{"formula": "baddeleyite-type HfO2", "case": "Ru_{i}, charge +1, spin 1/2, about Ci symmetry, nucleus: Hf with 7 O at 2.03 to 2.28 Å, 4.72 Å from the atom with the most spin, mean of 2 alike", "xc": "PBEsol on HSE06 geometries", "remark": "hardly checked against measurements for such a metal; the isotropic part lacks core polarization", "isotropic ¹⁷⁷Hf hyperfine coupling a [MHz]": 11.4, "axial ¹⁷⁷Hf hyperfine coupling b (A∥ = a + 2b) [MHz]": 1.16}